Computed values

We ran HSEsol on CsLuI$_{4}$ in I4$_{1}$/a, #88 and found that its enthalpy of formation is -1.5 eV atom⁻¹. When Mn3PbN in Pm-3m is calculated with r²SCAN, the enthalpy of formation is -0.2 eV atom⁻¹. In experiments on Li2O2 (hexagonal, P63/mmc), the formation enthalpy is -636 kJ/mol, or -1.65 eV/atom. When Li2O2 in P-6m2 is calculated with PBE0, the enthalpy of formation is -1.4 eV atom⁻¹. We ran HSE06 on Lu$_{3}$TaO$_{4}$N$_{2}$ in P1, #1 and found that its enthalpy of formation is -2.8 eV atom⁻¹.